KSnGaF<sub>6</sub> (P312) was studied in PET-MAD-S 1.6 (machine-learned potential), where its heat of formation equals -2.7 eV/atom.
NbRh (P4/mmm) was studied in BEEF-vdW, where its heat of formation equals -0.4 eV/atom.
Within SOGGA, SrLaPt<sub>2</sub>P<sub>2</sub> (P-3m1) is found to have a heat of formation of -1.2 eV/atom.
Within rMS-RPBEl, Ni<sub>3</sub>C (R-3c) is found to have a heat of formation of 0.1 eV/atom. Measurements on Ni3C (hexagonal, R-3c) find a formation enthalpy of 36 kJ/mol (298 K).